rev-vdW-DF2 run on Al(CH2CHCH2)I2(ads) on NiAl(100) with Al termination finished: shortest Al_ads–Al_surf distance = 2.51 angstrom, minimum adsorbate–surface C–Al distance = 2.01 angstrom, minimum adsorbate–surface I–Al distance = 2.73 angstrom, r(Al–C) within the adsorbate = 1.99 angstrom, r_max(C–C), adsorbate-internal bonds = 1.55 angstrom, longest intra-adsorbate Al-I bond length = 2.90 angstrom
rev-vdW-DF2 run on AlCl3F/D0_23-ZrAl3(110) (Al-terminated) (remark: some starts fell apart, so it may be short-lived) finished: shortest Al_ads–Al_surf distance = 2.85 angstrom, minimum adsorbate–surface Al–Zr distance = 2.89 angstrom, minimum adsorbate–surface Cl–Al distance = 2.34 angstrom, minimum adsorbate–surface F–Al distance = 1.86 angstrom, longest intra-adsorbate Al-Cl bond length = 2.46 angstrom, r(Al–F) within the adsorbate = 1.91 angstrom
rev-vdW-DF2 run on Al(CH3)3(ads) on Ni2Al3(10-11) with Al termination (remark: some starts fell apart, so it may be short-lived) finished: shortest Al_ads–Al_surf distance = 2.81 angstrom, minimum adsorbate–surface C–Al distance = 2.14 angstrom, longest intra-adsorbate Al-C bond length = 2.26 angstrom
rev-vdW-DF2 run on Al(CH3)3 adsorbed on the Mo(110) surface precovered with 14.3 × 10^14 Al atoms/cm², 1.12 nm² surface supercell (remark: an adsorbed state may be short-lived) finished: shortest Al_ads–Al_surf distance = 2.90 angstrom, longest intra-adsorbate Al-C bond length = 2.01 angstrom